Computed values

Crystal, Symmetry, Method, F_vib(50 K) [meV per atom], F_vib(100 K) [meV per atom], F_vib(200 K) [meV per atom], F_vib(298 K) [meV per atom], F_vib(600 K) [meV per atom], F_vib(1000 K) [meV per atom]
Ni2MgO3, "Immm, no. 71", r2SCAN+U, 65, 65, 58, 45, -33, -193
ErCsSiS4, "P212121, no. 19", r2SCAN+rVV10, 40, 36, 17, -12, -140, -369